Computed values

Calculations on InN (P63mc) (wurtzite structure, in shear on (0001) along [1-100], other stresses relaxed) with PBEsol yield a true shear stress at a shear strain of 38.5% of 9.39 GPa.
With RPBE, we obtain for GaSb (F$\bar{4}$3m) (sheared along [11$\bar{2}$] on (111) with all other stress components relaxed to a constant 2 GPa hydrostatic tension, stress and strain in excess of their hydrostatic values) a true shear stress at a shear strain of 1.4% of 0.30 GPa, a true shear stress at a shear strain of 3.5% of 0.74 GPa, a true shear stress at a shear strain of 7% of 1.40 GPa, a true shear stress at a shear strain of 10.5% of 1.97 GPa, a true shear stress at a shear strain of 14% of 2.45 GPa and a true shear stress at a shear strain of 17.5% of 2.85 GPa.